Calculated properties

## La3YMg4 (P4/mmm)
r2SCAN results
net magnetization: 0.004 T
spin polarization of the density of states at the Fermi level: 5 %

## UNiPN (P4/nmm)
r2SCAN results
total DOS at the Fermi energy calculated with SOC: 0.83 per eV per atom

## AgIn5Se8 (P-42m)
r2SCAN+rVV10 results
shear elastic modulus: 15.3 GPa
modulus of elasticity: 39.8 GPa
Poisson ratio (ν): 0.30
ρ_calc: 5.52 g cm⁻³
bulk modulus (K): 33.4 GPa
universal anisotropic index: 1.4

## Tb9Sb5O5 (P4/n)
r2SCAN results
small-sphere absorption in water over the 400–700 nm range: 9.8 μm²/μm³
small-sphere absorption in water over the 700–1350 nm range: 7.1 μm²/μm³